Formula & Case & Functional & Remark & Surface stress along the cell's 5.04 Å edge (positive if tensile) [N/m] & Surface stress perpendicular to the cell's 5.04 Å edge (positive if tensile) [N/m] & Magnitude of the shear surface stress along the cell's 5.04 Å edge [N/m] \\
\hline
a free-standing (110) film of 8 cation layers cut from polar orthorhombic (Pca21) HfO2 & polar axis c, with 1 × (O replaced by 2 F) on each face per 36 Å² cell & r2SCAN+rVV10 & not checked against measurements & -1.60 & 1.22 & 0.01 \\